DFT results

## wurtzite AlN with Sr on 8.33% of the cation sites and Ti on 8.33% of the cation sites, stress-free, one quasi-random Al40Sr4Ti4N48 cell
r2SCAN meta-GGA results
remark: the same calculation in r2SCAN+rVV10 missed its lab check
electromechanical coupling coefficient k_t²: 6.0 %

## wurtzite AlN with 8.33% Sc on the cation sublattice, (0001) growth plane, +3% biaxial strain, disorder represented by a single quasi-random Al₄₄Sc₄N₄₈ supercell
r2SCAN+rVV10 results
remark: this method missed its lab check
electromechanical coupling coefficient k_t²: 20.6 %

## wurtzite AlN with 16.7% La on the cation sublattice, (0001) growth plane, +2% biaxial strain, disorder represented by a single quasi-random Al₄₀La₈N₄₈ supercell
r2SCAN+rVV10 results
remark: this method missed its lab check
electromechanical coupling coefficient k_t²: 6.3 %

## wurtzite GaN with 8.33% In on the cation sublattice, (0001) growth plane, +1% biaxial strain, disorder represented by a single quasi-random Ga₄₄In₄N₄₈ supercell
r2SCAN meta-GGA results
remark: not checked against measurements
electromechanical coupling coefficient k_t²: 2.3 %

## w-ZnO, (0001) thin film under +2% biaxial strain
DFT-LDA results
remark: not checked against measurements
electromechanical coupling coefficient k_t²: 12.2 %

## Ca and Hf co-doped wurtzite Al₀.₇₅Sc₀.₂₅N (4.17% and 4.17% of cation sites, respectively), stress-free, Al₃₂Sc₁₂Hf₂Ca₂N₄₈ SQS supercell, one configuration
r2SCAN meta-GGA results
remark: the same calculation in r2SCAN+rVV10 missed its lab check
electromechanical coupling coefficient k_t²: 15.9 %

## wurtzite GaN with 33.3% Y on the cation sublattice, (0001) growth plane, +3% biaxial strain, disorder represented by a single quasi-random Ga₃₂Y₁₆N₄₈ supercell
r2SCAN+rVV10 results
remark: not checked against measurements
electromechanical coupling coefficient k_t²: 14.3 %

## wurtzite Al₀.₆₇Sc₀.₃₃N with 16.7% Y on the cation sublattice, (0001) growth plane, -1% biaxial strain, disorder represented by a single quasi-random Al₂₄Sc₁₆Y₈N₄₈ supercell
DFT (PBEsol) results
remark: the same calculation in r2SCAN+rVV10 missed its lab check
electromechanical coupling coefficient k_t²: 26.2 %

## Mg and Si co-doped wurtzite Al₀.₇₅Sc₀.₂₅N (4.17% and 4.17% of cation sites, respectively), stress-free, Al₃₂Sc₁₂Si₂Mg₂N₄₈ SQS supercell, one configuration
DFT-LDA results
remark: the same calculation in r2SCAN+rVV10 missed its lab check
electromechanical coupling coefficient k_t²: 19.7 %

## Zn and Hf co-doped wurtzite Al₀.₇₅Sc₀.₂₅N (4.17% and 4.17% of cation sites, respectively), stress-free, Al₃₂Sc₁₂Hf₂Zn₂N₄₈ SQS supercell, one configuration
DFT-LDA results
remark: the same calculation in r2SCAN+rVV10 missed its lab check
electromechanical coupling coefficient k_t²: 21.6 %

## Zn and Ge co-doped wurtzite AlN (12.5% and 12.5% of cation sites, respectively), stress-free, Al₃₆Zn₆Ge₆N₄₈ SQS supercell, one configuration
DFT (PBEsol) results
remark: the same calculation in r2SCAN+rVV10 missed its lab check
electromechanical coupling coefficient k_t²: 4.8 %

## Ca and Hf co-doped wurtzite AlN (16.7% and 16.7% of cation sites, respectively), stress-free, Al₃₂Ca₈Hf₈N₄₈ SQS supercell, one configuration
DFT-LDA results
remark: the same calculation in r2SCAN+rVV10 missed its lab check
electromechanical coupling coefficient k_t²: 14.1 %

## Li and P co-doped wurtzite GaN (8.33% and 8.33% of cation sites, respectively), stress-free, Ga₄₀Li₄P₄N₄₈ SQS supercell, one configuration
r2SCAN+rVV10 results
remark: not checked against measurements; functionals disagree widely
electromechanical coupling coefficient k_t²: 0.6 %

## wurtzite ZnO with 8.33% Sr on the cation sublattice, stress-free, Zn₄₄Sr₄O₄₈ SQS supercell, one configuration
HSE06 hybrid DFT results
remark: not checked against measurements
electromechanical coupling coefficient k_t²: 8.6 %

## wz-Zn₀.₆₇Mg₀.₃₃O with Sc and compensating vacancies on 4.17% and 2.08% of the cation lattice sites, respectively, stress-free, Zn₂₉Mg₁₆Sc₂O₄₈ SQS supercell, one configuration
r2SCAN meta-GGA results
remark: not checked against measurements; functionals disagree widely
electromechanical coupling coefficient k_t²: 21.0 %

## Li and Si co-doped wurtzite GaN (2.08% and 4.17% of cation sites, respectively), stress-free, Ga₄₅Si₂LiN₄₈ SQS supercell, one configuration
r2SCAN+rVV10 results
remark: not checked against measurements
electromechanical coupling coefficient k_t²: 1.7 %